Computed values

monoclinic Cd2HgS3 (Cc, #9) was studied in r²SCAN, where its ε_∞ (r2SCAN) equals 6.55.
Within phonons alone in r2SCAN, at 300 K, CrB-type ScSi (Cmcm, #63) is found to have an electronic mean free path ℓ at T = 300 K from r²SCAN, with any spin–orbit coupling correction included of 9.3 nm and an intrinsic (phonon-limited) resistivity ρ_e-ph at T = 300 K (r²SCAN plus SOC correction, if any) of 17.71 micro-ohm cm.
Within r²SCAN, tetragonal AlZnBS4 (I-4, #82) is found to have a formation energy per atom of -0.89 eV/atom.
La2Pt3Ge (Pmm2) was studied in r²SCAN, where its density equals 11.43 g/cm³, its decomposition energy (negative if stable) equals 29 meV atom⁻¹, its cohesive energy equals 5.95 eV/atom and its density of states at the Fermi level equals 0.49 per eV per atom.
monoclinic ordered MgGe0.5Si0.5N2 (Pc, #7) was studied in G0W0 with spin-orbit coupling, where its computed band gap equals 5.49 eV.
Within HSE06, tetragonal CuBa2Si2O7 (P-42_1m, #113) is found to have an ω_max(Γ) in HSE06 without LO-TO splitting of 997 cm⁻¹, a HSE06 integrated intensity of the strongest infrared band of 1902 km/mol per formula unit, a ΣI_IR/V (all modes, HSE06) of 42.08 km/mol per Å³, a HSE06-calculated ratio of the strongest infrared line's strength to the summed strength of all lines of 25 % and a wavenumber of the most intense infrared band calculated with HSE06 of 898 cm⁻¹.
tetragonal In4Zr3Li (P4/mmm, #123) was studied in PBEsol, where its density equals 7.56 g/cm³, its decomposition energy (negative if stable) equals 3 meV atom⁻¹ and its density of states at the Fermi level equals 0.56 per eV per atom.
The (10-1) surface of BaS2 (C2/c) was studied in r²SCAN, where its E_surf equals 0.26 J/m2.
orthorhombic GaLi3Cs2O4 (Ibam, #72) was studied in r²SCAN, where its bulk modulus B_0 equals 52 GPa.
Within r²SCAN, rhombohedral ordered CdSe0.8S0.2 (R3m, #160) (temperature: 300) is found to have a largest principal value of the r2SCAN BTE lattice thermal conductivity tensor at 300 K of 6.82 W/(m K), a directionally averaged lattice thermal conductivity κ_l at 300 K for a monoisotopic composition (Peierls–Boltzmann equation, r2SCAN) of 6.75 W/(m K), a four-phonon contribution to the total scattering rate of heat-carrying phonons at 300 K (BTE, r2SCAN) of 39.0 %, a κ-weighted median phonon MFP (r2SCAN, BTE, 300 K) of 169.1 nm, a lattice thermal conductivity along the a axis at 300 K from the Boltzmann transport equation with r2SCAN of 6.52 W/(m K) and a phonon thermal conductivity along b at 300 K from r²SCAN Boltzmann transport calculations of 6.52 W/(m K).
orthorhombic AlZnON (Pmn2_1, #31) was studied in a fit to the RPA's screening (on r2SCAN's bands), where its range-separation parameter equals 1.41 Å⁻¹.
Within PBEsol, cubic Ir6Mg2B (Fm-3m, #225) is found to have a bulk modulus B_0 of 256 GPa.